HSE06 gives N at the O position neighboring Ta at the Hf position in ordered Hf0.5Zr0.5O2 (Pc, monoclinic) (polar orthorhombic phase, Hf and Zr in alternate (001) planes, charge -1, spin 1/2, on the O site with 2 Hf and 2 Zr at a mean 2.19 Å, about C1 symmetry, nucleus: Hf with 7 O at 2.03 to 2.29 Å, 3.82 Å from the atom with the most spin) an atomic spin population (Voronoi partitioning) of 0.003 electrons and an integrated d spin density inside the atomic PAW sphere of 0.003 electrons.
r2SCAN on HSE06 geometries gives Hf at the Zr position neighboring Ti at the Zr position in m-zirconia (charge -2, spin 1, about C1 symmetry, nucleus: O with 2 Zr at 1.98 to 2.06 Å and 1 Ti at 2.15 Å, 2.15 Å from the atom with the most spin) a ¹⁷O nuclear quadrupole coupling e²Qq/h of -0.63 MHz and an atomic spin population (Voronoi partitioning) of 0.037 electrons.
r2SCAN+rVV10 predicts that the perovskite phase of KTaO3 ((110) film at +2% biaxial strain, space group Cmm2) (remark: not checked against measurements) has a calculated E_g of 2.58 eV.
rev-vdW-DF2//r2SCAN+rVV10 predicts that the etch reaction GaF3(s) + 2 PEt3(g) → GaF3(PEt3)2(g) of bulk GaF3 (R-3c) (remark: only r2SCAN+rVV10 has a lab check's verdict) has an overall ΔE per removed atom of -0.27 eV.